DFT results

NbTaO5 [Pm], +2.4% (001) biaxial strain, out-of-plane dimension fixed | PET-OMAD-S (machine-learned potential) | strain energy 24.72 meV per atom | average in-plane normal stress (+ tensile, − compressive) 11.40 GPa
FeNi [C2/m], uniaxially strained by -1.6% along [001] | PET-OMat-S (machine-learned potential) | strain energy 2.140 meV per atom | applied uniaxial stress (σ > 0 for tension) -3.760 GPa
In4PAs2Sb [R3m], -2.25% biaxial strain in the (0001) plane, other dimensions held | GFN1-xTB (tight binding) | strain energy 11.61 meV per atom | average in-plane normal stress (+ tensile, − compressive) -2.991 GPa
WS2, nanosheet, uniaxial strain of +1.6% in the sheet plane, transverse to the shortest primitive vector | GFN1-xTB (tight binding) | strain energy 2.565 meV per atom | in-plane uniaxial stress (+ tensile, − compressive) 1.702 N/m
HfTiS4 [P-3m1], +2% biaxial strain in the (0001) plane | optB88-vdW | strain energy 8.236 meV per atom | average in-plane normal stress (+ tensile, − compressive) 3.090 GPa
Pb4InTe5 [I4/mmm], uniaxially strained by -1% along [100] | DFT (PBEsol) | strain energy 0.442 meV per atom | applied uniaxial stress (σ > 0 for tension) -0.448 GPa
Ti3WO8 [C2/m], +2.25% isotropic strain within the (010) plane | CHGNet 0.3.0 (machine-learned potential) | strain energy 5.753 meV per atom | average in-plane normal stress (+ tensile, − compressive) 3.989 GPa
Al4Se3S [P3m1], -0.8% biaxial strain in the (0001) plane | PET-MAD-S 1.6+D3(BJ) (machine-learned potential) | strain energy 1.248 meV per atom | average in-plane normal stress (+ tensile, − compressive) -1.052 GPa
AlIn2PSb2 [Cm], +0.8% isotropic strain within the (001) plane | optB88-vdW | strain energy 0.945 meV per atom | average in-plane normal stress (+ tensile, − compressive) 0.610 GPa
Si2GeN4 [P1], -0.5% uniaxial strain along [010] | GFN1-xTB (tight binding) | strain energy 0.186 meV per atom | applied uniaxial stress (σ > 0 for tension) -1.002 GPa
Ag2W3 [Fmmm], +2.4% (100) biaxial strain, out-of-plane dimension fixed | EAM (force field) | strain energy 20.80 meV per atom | average in-plane normal stress (+ tensile, − compressive) 7.596 GPa
ordered Sn0.5Ge0.5TiO4 [Pmmm], uniaxially strained by -0.8% along [001] | DFT (PBE) (remark: doubtful: it includes the strain energy of another functional's geometry) | strain energy 4.144 meV per atom
orthorhombic NiGe [Pnma], strained +2.25% in shear between [001] and [010] | SevenNet-l3i5 (machine-learned potential) | strain energy 0.968 meV per atom | stress in shear 1.011 GPa
ordered Sn0.125Si0.375Ge0.5 [Amm2], uniaxially strained by +1.2% along [010] | GFN1-xTB (tight binding) | strain energy 0.937 meV per atom | applied uniaxial stress (σ > 0 for tension) 1.028 GPa
AuCu3Sn4 [P-3m1], +3.6% shear strain between [11-20] and [1-100] | PET-MAD-S 1.6 (machine-learned potential) | strain energy 1.411 meV per atom | stress in shear 0.626 GPa
Fe2CoPt [Cmcm], +3% shear strain between [010] and [100] | EAM (force field) | strain energy 4.211 meV per atom | stress in shear 3.882 GPa
CrB-type VB [Cmcm], +1.5% biaxial strain in the (001) plane, other dimensions held | PET-OMat-S (machine-learned potential) | strain energy 8.382 meV per atom | average in-plane normal stress (+ tensile, − compressive) 9.451 GPa
ordered HgSe0.8Te0.2 [I-4m2], uniaxially strained by +1% along [100] | Stillinger-Weber (force field) | strain energy 0.423 meV per atom | applied uniaxial stress (σ > 0 for tension) 0.468 GPa
CdCl2 [R-3m], +1.5% (0001) biaxial strain, out-of-plane dimension fixed | DFT-LDA | strain energy 2.759 meV per atom | average in-plane normal stress (+ tensile, − compressive) 1.221 GPa
ordered InP0.6As0.4 [Cm], uniaxially strained by -2.4% along [010] | GFN1-xTB (tight binding) | strain energy 2.974 meV per atom | applied uniaxial stress (σ > 0 for tension) -1.480 GPa
SnIn5 [R32], -2% isotropic strain within the (0001) plane | SevenNet-l3i5 (machine-learned potential) (remark: doubtful: it relaxed to a cell whose proportions differ from the given one's by over 8%) | strain energy 3.357 meV per atom | average in-plane normal stress (+ tensile, − compressive) -1.127 GPa
In2GaAsSb2 [Imm2], +1.5% uniaxial strain along [010] | PET-OMAD-S+D3(BJ) (machine-learned potential) | strain energy 1.279 meV per atom | applied uniaxial stress (σ > 0 for tension) 0.919 GPa
NiCo2RuSi8 [Cmmm], +2% (001) biaxial strain, out-of-plane dimension fixed | GFN1-xTB (tight binding) (remark: doubtful: it relaxed to a cell whose proportions differ from the given one's by over 8%) | strain energy 10.21 meV per atom | average in-plane normal stress (+ tensile, − compressive) 5.234 GPa
ScTi3N4 [Pm-3m], +1% biaxial strain in the (001) plane | PET-OMAD-S (machine-learned potential) | strain energy 3.386 meV per atom | average in-plane normal stress (+ tensile, − compressive) 5.415 GPa
Ga3PAs2 [Cc], +1.5% isotropic strain within the (010) plane | PET-OMat-S+D3(BJ) (machine-learned potential) | strain energy 4.694 meV per atom | average in-plane normal stress (+ tensile, − compressive) 2.217 GPa
TeSe3 [P4/mmm], uniaxially strained by +1.6% along [001] | PET-OMAD-S (machine-learned potential) | strain energy 2.010 meV per atom | applied uniaxial stress (σ > 0 for tension) 1.654 GPa
wurtzite AlN [P6_3mc], strained +1.12% in shear between [1-100] and [0001] | MEAM (force field) | strain energy 0.282 meV per atom | stress in shear 0.775 GPa
Ni8GeSi7 [Cm], -0.5% biaxial strain in the (001) plane | MACE-MPA-0 (machine-learned potential) | strain energy 0.391 meV per atom | average in-plane normal stress (+ tensile, − compressive) -1.026 GPa
rhombohedral Al4C3 [R-3m], +3% strain along [0001], no Poisson relaxation | DFT (PBEsol) | strain energy 11.12 meV per atom | applied uniaxial stress (σ > 0 for tension) 10.01 GPa
Pt2Al3 [P-3m1], -2.4% biaxial strain in the (0001) plane | MACE-MPA-0 (machine-learned potential) | strain energy 14.73 meV per atom | average in-plane normal stress (+ tensile, − compressive) -6.116 GPa
ordered Cd0.5Zn0.5SnO3 [R3], -0.5% isotropic strain within the (0001) plane | SevenNet-0 (machine-learned potential) | strain energy 0.566 meV per atom | average in-plane normal stress (+ tensile, − compressive) -1.416 GPa
Mg2AsCl [P3m1], +2.4% isotropic strain within the (0001) plane | r2SCAN+D3(BJ) | strain energy 8.697 meV per atom | average in-plane normal stress (+ tensile, − compressive) 2.564 GPa